DFT results

Within HSE06+D3, C<sub>2</sub>H<sub>6</sub>N<sub>10</sub>S<sub>2</sub> (space group P-1) (+1% equibiaxial strain in (001)) is found to have a theoretical band gap of 3.43 eV.

Within HSE06+D3, CH<sub>4</sub>N<sub>2</sub>Se (space group Pmc2<sub>1</sub>) is found to have a density of 2.126 g/cm³, a mean distance to the nearest neighbour of 1.160 Å, a lattice constant a of 8.741 Å, a lattice constant b of 5.700 Å, a lattice constant c of 7.715 Å and a mean distance from the Se site to its first shell of neighbours of 1.867 Å.

Within rev-vdW-DF2, ordered ZrPtSe<sub>2.5</sub>Te<sub>1.5</sub> (space group P3m1) is found to have a formation energy of -0.80 eV/atom.

Within rev-vdW-DF2, Na<sub>4</sub>SrTe<sub>2</sub>F<sub>2</sub> (space group P4/mmm) is found to have a hole mass (harmonic mean over directions) of 1.008 m_e.

Within HSE06, Ti5C2N3 (space group Immm) (-1.5% biaxial strain in the (001) plane) is found to have a volume of 9.4 Å³/atom.

Within r2SCAN+D3(BJ), GeSSe (space group Ima2) is found to have a theoretical smallest direct gap of 1.811 eV.

Within GGA-PBEsol, MnFePdNi<sub>5</sub> (space group Amm2) is found to have a formation energy of -0.07 eV/atom.

Within optB88-vdW, YAgSSe (space group P2<sub>1</sub>) (pressurized to 2 GPa) is found to have a mean electron effective mass of 0.43 m_e.

Within HSE06+D3, C<sub>4</sub>Cl<sub>6</sub> (space group C2/m) is found to have a volume of 27.6 Å³/atom.

Within GGA-PBEsol, CrPt<sub>6</sub>Al (space group P4/mmm) (at the lattice parameters of CrPt<sub>6</sub>In) is found to have a mean distance to the nearest neighbour of 2.770 Å and a mean distance from the Al site to its 12 nearest neighbours of 2.784 Å.

C<sub>12</sub>H<sub>12</sub>N<sub>2</sub>Te<sub>2</sub> (space group P-1) (uniaxially strained by +3% along [001]) was studied in r2SCAN+D3(BJ), where its mean electron effective mass equals 1.09 m_e.

Within r²SCAN, NbFeNi (space group Pma2) is found to have a net magnetic moment of 1.00 μB/atom.

CdAg<sub>3</sub> (space group Cmcm) was studied in r²SCAN, where its volume equals 18.0 Å³/atom.

Within HSE06, Rb2KCu3Sb2 (space group R-3m) is found to have a theoretical smallest direct gap of 1.891 eV.

CoIrNiSi6 (space group P3m1) was studied in vdW-DF-cx, where its density of states within about 0.2 eV of the Fermi level equals 0.240 states/eV per atom.

Re<sub>2</sub>VS<sub>4</sub>Se<sub>2</sub> (space group P3m1) was studied in rMGGAC (remark: doubtful), where its density of states within about 0.2 eV of the Fermi level equals 0.512 states/eV per atom and its largest spin moment on one atom equals 1.064 μB.